r²SCAN+rVV10 shifted to the HSE06 gap predicts that RbBiAuCl6 [C2] has a RI (long-wavelength limit) of 1.88, an electronic part of the relative permittivity (εel) of 3.52, a refractive index at a wavelength of 589 nm of 1.91, a static electronic birefringence of 0.140, a birefringence at 589 nm of 0.143 and a direct absorption edge (α = 1 μm⁻¹) of 1.83 eV.
r²SCAN shifted to the HSE06 gap predicts that Ca3YbN2I2 [P3m1] has a RI (long-wavelength limit) of 2.39, an electronic part of the relative permittivity (εel) of 5.72, a refractive index at a wavelength of 589 nm of 2.50, a static electronic birefringence of 0.013, a birefringence at 589 nm of 0.375 and a direct absorption edge (α = 1 μm⁻¹) of 1.80 eV.
r²SCAN+rVV10 shifted to the HSE06 gap gives BaCuSbSe3 [P2_1/m] a RI (long-wavelength limit) of 3.08, an electronic part of the relative permittivity (εel) of 9.51, a refractive index at a wavelength of 589 nm of 3.69, a static electronic birefringence of 0.172, a birefringence at 589 nm of 0.446 and a direct absorption edge (α = 1 μm⁻¹) of 1.97 eV.
r²SCAN shifted to the HSE06 gap predicts that LiY(CN2)2 [Pbcn] has a RI (long-wavelength limit) of 1.93, an electronic part of the relative permittivity (εel) of 3.71, a refractive index at a wavelength of 589 nm of 1.97, a static electronic birefringence of 0.655, a birefringence at 589 nm of 0.715 and a V-number of 27.
r²SCAN shifted to the HSE06 gap predicts that LaPoF [P6_3/mmc] has a RI (long-wavelength limit) of 2.81, an electronic part of the relative permittivity (εel) of 7.88, a refractive index at a wavelength of 589 nm of 3.18, a static electronic birefringence of 0.207, a birefringence at 589 nm of 0.424 and a direct absorption edge (α = 1 μm⁻¹) of 1.38 eV.
r²SCAN+U shifted to the HSE06 gap gives Li6Co2OF11 [P1] a RI (long-wavelength limit) of 1.64, an electronic part of the relative permittivity (εel) of 2.69, a refractive index at a wavelength of 589 nm of 1.70, a static electronic birefringence of 0.262, a birefringence at 589 nm of 0.329 and a V-number of 14.
r²SCAN shifted to the HSE06 gap gives Li8OBr3Cl3 [R-3m] a RI (long-wavelength limit) of 1.69, an electronic part of the relative permittivity (εel) of 2.84, a refractive index at a wavelength of 589 nm of 1.71, a static electronic birefringence of 0.008, a birefringence at 589 nm of 0.008 and a V-number of 44.
r²SCAN shifted to the HSE06 gap+SOC predicts that Fr2PbF6 [P-3m1] has a RI (long-wavelength limit) of 1.59, an electronic part of the relative permittivity (εel) of 2.52, a refractive index at a wavelength of 589 nm of 1.61, a static electronic birefringence of 0.016, a birefringence at 589 nm of 0.016 and a V-number of 49.
r²SCAN+rVV10 shifted to the HSE06 gap predicts that C12H16N6Zn [Fddd] has a RI (long-wavelength limit) of 1.77, an electronic part of the relative permittivity (εel) of 3.14, a refractive index at a wavelength of 589 nm of 1.82, a static electronic birefringence of 0.425, a birefringence at 589 nm of 0.470 and a V-number of 21.
r²SCAN+U shifted to the HSE06 gap predicts that NaSnMoF6 [P-31c] has a RI (long-wavelength limit) of 1.69, an electronic part of the relative permittivity (εel) of 2.84, a refractive index at a wavelength of 589 nm of 1.73, a static electronic birefringence of 0.004, a birefringence at 589 nm of 0.000 and a V-number of 22.
r²SCAN shifted to the HSE06 gap+SOC predicts that Bi3SbTe6 [P2_1/m] has a RI (long-wavelength limit) of 5.14, an electronic part of the relative permittivity (εel) of 26.4, a refractive index at a wavelength of 589 nm of 4.56, a static electronic birefringence of 0.976, a birefringence at 589 nm of 0.422 and a direct absorption edge (α = 1 μm⁻¹) of 0.60 eV.
r²SCAN+U+rVV10 shifted to the HSE06 gap gives K3NaCr2Cl9 [P-3m1] a RI (long-wavelength limit) of 2.58, an electronic part of the relative permittivity (εel) of 6.65, a refractive index at a wavelength of 589 nm of 1.48, a static electronic birefringence of 1.476, a birefringence at 589 nm of 1.163 and a direct absorption edge (α = 1 μm⁻¹) of 0.53 eV.